Simulation summary

1. Ge (Fd-3m) with Al on 1.85% of the Ge sites (8.1×10²⁰ cm⁻³), periodic array of neutral dopants, at the undoped r2SCAN lattice, no spin-orbit coupling, conduction band edge taken at L: r²SCAN (remark: not checked against measurements) hole Fermi energy (Ev − EF) with the acceptors replaced by host atoms and their holes compensated by jellium 0.363 eV
2. Al-substituted Si3Ge (P-4m2, 6.25% of Ge atoms replaced, dopant density 7.5×10²⁰ cm⁻³), atomically ordered alloy, neutral dopants on a regular lattice, r2SCAN cell of the dopant-free crystal, SOC off: HSE06 on r2SCAN geometries (remark: not checked against measurements) hole Fermi energy (Ev − EF) with the acceptors replaced by host atoms and their holes compensated by jellium 0.295 eV
3. Be-doped GaAs (F-43m, 6.25% of Ga sites substituted, 1.4×10²¹ cm⁻³), periodic dopants in charge state q = 0, undoped lattice parameters from r2SCAN, w/o SOC: r²SCAN (remark: not checked against measurements) E_VBM − EF 0.339 eV, depth of the Fermi level below the CBM 1.341 eV
4. 4H-SiC:B (P63mc, [B] = 3.0×10²¹ cm⁻³, 6.25% of Si sites), r2SCAN cell dimensions of the dopant-free crystal, periodic neutral dopants, h site 4-fold coordinated by C, local point group 3m, spin-orbit effects excluded: HSE06 on r2SCAN geometries (remark: not checked against measurements; another form is close in energy, and other methods may prefer it; the Fermi level is uncertain) E_VBM − EF 0.400 eV, depth of the Fermi level below the CBM 3.331 eV
5. 2H-WS2:Nb (P63/mmc, [Nb] = 3.7×10²⁰ cm⁻³, 2% of W sites), bulk layered compound, periodic impurities in the neutral charge state, lattice vectors from r2SCAN+rVV10 before doping, SOC off: TASK on r2SCAN+rVV10 geometries (remark: not checked against measurements) hole Fermi energy (Ev − EF) with the acceptors replaced by host atoms and their holes compensated by jellium 0.279 eV
6. In-doped Ge (Fd-3m, 6.8×10²⁰ cm⁻³, 1.56 at.% substitutional In), periodically repeated neutral dopants, lattice constants fixed at the undoped r2SCAN values, no SOC, L-point conduction band edge: TASK on r2SCAN geometries (remark: not checked against measurements) hole Fermi energy (Ev − EF) with the acceptors replaced by host atoms and their holes compensated by jellium 0.360 eV
7. 2H-WS2:Ta (P63/mmc, [Ta] = 5.7×10²⁰ cm⁻³, 3.12% of W sites), bulk layered compound, periodic impurities in the neutral charge state, lattice vectors from r2SCAN+rVV10 before doping, SOC off: HSE06 on r2SCAN+rVV10 geometries (remark: not checked against measurements) depth of EF below the valence-band edge for rigid undoped-host bands with the same hole count 0.382 eV, N(EF) of the undoped host with rigid bands at the same hole concentration 2.5e+21 per eV per cm³
8. Ga-doped SiGe (F-43m, 6.25% of Ge sites substituted, 1.5×10²¹ cm⁻³), atomically ordered alloy, neutral dopants on a regular lattice, r2SCAN cell of the dopant-free crystal, SOC off: HSE06 on r2SCAN geometries (remark: not checked against measurements) depth of EF below the valence-band edge for rigid undoped-host bands with the same hole count 0.446 eV, N(EF) of the undoped host with rigid bands at the same hole concentration 5.4e+21 per eV per cm³
9. B-substituted Si3Ge (P-4m2, 2.08% of Ge atoms replaced, dopant density 2.5×10²⁰ cm⁻³), atomically ordered alloy, neutral dopants on a regular lattice, r2SCAN cell of the dopant-free crystal, SOC off: TASK on r2SCAN geometries (remark: not checked against measurements) depth of EF below the valence-band edge for rigid undoped-host bands with the same hole count 0.164 eV, N(EF) of the undoped host with rigid bands at the same hole concentration 2.6e+21 per eV per cm³
10. P-doped 2H-MoS2 (P63/mmc, 6.25% of S sites substituted, 2.3×10²¹ cm⁻³), bulk layered compound, periodic impurities in the neutral charge state, lattice vectors from r2SCAN+rVV10 before doping, SOC off: TASK on r2SCAN+rVV10 geometries (remark: not checked against measurements) hole Fermi energy (Ev − EF) with the acceptors replaced by host atoms and their holes compensated by jellium 0.735 eV
11. Ga-doped Si (Fd-3m, 9.2×10²⁰ cm⁻³, 1.85 at.% substitutional Ga), periodic dopants in charge state q = 0, undoped lattice parameters from r2SCAN, w/o SOC: r²SCAN (remark: not checked against measurements) hole Fermi energy (Ev − EF) with the acceptors replaced by host atoms and their holes compensated by jellium 0.286 eV
12. bulk GaAs (F-43m) in which 3.12% of the gallium sites are occupied by beryllium (impurity density 6.9×10²⁰ cm⁻³), periodic dopants in charge state q = 0, undoped lattice parameters from r2SCAN, w/o SOC: TASK on r2SCAN geometries (remark: not checked against measurements) hole Fermi energy (Ev − EF) with the acceptors replaced by host atoms and their holes compensated by jellium 0.235 eV
13. Tl-doped Si (Fd-3m, 7.7×10²⁰ cm⁻³, 1.56 at.% substitutional Tl), periodic dopants in charge state q = 0, undoped lattice parameters from r2SCAN, w/o SOC: LAK on r2SCAN geometries (remark: not checked against measurements) hole Fermi energy (Ev − EF) with the acceptors replaced by host atoms and their holes compensated by jellium 0.254 eV
14. 4H-SiC:Ga (P63mc, [Ga] = 1.3×10²¹ cm⁻³, 2.78% of Si sites), r2SCAN cell dimensions of the dopant-free crystal, periodic neutral dopants, h site 4-fold coordinated by C, local point group 3m, spin-orbit effects excluded: HSE06 on r2SCAN geometries (remark: not checked against measurements; another form is close in energy, and other methods may prefer it) E_VBM − EF 0.187 eV, depth of the Fermi level below the CBM 3.179 eV
15. bulk GaAs (F-43m) in which 3.12% of the gallium sites are occupied by cadmium (impurity density 6.9×10²⁰ cm⁻³), periodic dopants in charge state q = 0, undoped lattice parameters from r2SCAN, w/o SOC: LAK on r2SCAN geometries (remark: not checked against measurements) depth of EF below the valence-band edge for rigid undoped-host bands with the same hole count 0.222 eV, N(EF) of the undoped host with rigid bands at the same hole concentration 4.9e+21 per eV per cm³
16. 4H-SiC:In (P63mc, [In] = 1.0×10²¹ cm⁻³, 2.08% of Si sites), r2SCAN cell dimensions of the dopant-free crystal, periodic neutral dopants, h site 4-fold coordinated by C, local point group 3m, spin-orbit effects excluded: TASK on r2SCAN geometries (remark: not checked against measurements; another form is close in energy, and other methods may prefer it) E_VBM − EF 0.119 eV, depth of the Fermi level below the CBM 3.033 eV